Computed values

When Ga₄AsPSb₂ (Pm) is calculated with MACE-MPA-0+D3(BJ) (machine-learned potential), the polycrystalline longitudinal sound velocity is 4.629 km/s, the polycrystalline shear wave velocity is 2.551 km/s and the Debye temperature from elastic constants is 289.8 K.
We ran PBEsol on Sc₂AlInO₆ (R3) and found that its polycrystalline longitudinal sound velocity is 7.793 km/s, its polycrystalline shear wave velocity is 4.073 km/s and its Debye temperature from elastic constants is 608.8 K.
When In₂GaAlSb₃As (Cm) is calculated with PET-OMAD-S (machine-learned potential), the polycrystalline longitudinal sound velocity is 3.832 km/s, the polycrystalline shear wave velocity is 2.075 km/s and the Debye temperature from elastic constants is 221.9 K.
When rock-salt CdO is calculated with PBEsol, the polycrystalline longitudinal sound velocity is 5.088 km/s, the polycrystalline shear wave velocity is 2.451 km/s and the Debye temperature from elastic constants is 348.5 K. Measurements on it find a Debye temperature of 255 K (NaCl type, 298 K, diffraction, X-ray Debye-Waller factors).
We ran PET-MAD-S 1.6 (machine-learned potential) on Al4In2P2As3Sb (Cm) and found that its polycrystalline longitudinal sound velocity is 5.096 km/s, its polycrystalline shear wave velocity is 2.851 km/s and its Debye temperature from elastic constants is 324.0 K.
We ran PBEsol on Bi2NbVO8 (I-4m2) and found that its polycrystalline longitudinal sound velocity is 5.117 km/s, its polycrystalline shear wave velocity is 2.309 km/s and its Debye temperature from elastic constants is 315.1 K.
We ran PBEsol on ZnCdHg₂S₄ (P-42m) and found that its polycrystalline longitudinal sound velocity is 3.740 km/s, its polycrystalline shear wave velocity is 1.597 km/s and its Debye temperature from elastic constants is 186.9 K.
We ran GFN1-xTB (tight binding) on In₁₀AlGaN₁₂ (I-42m) and found that its polycrystalline longitudinal sound velocity is 4.556 km/s, its polycrystalline shear wave velocity is 2.342 km/s and its Debye temperature from elastic constants is 306.9 K.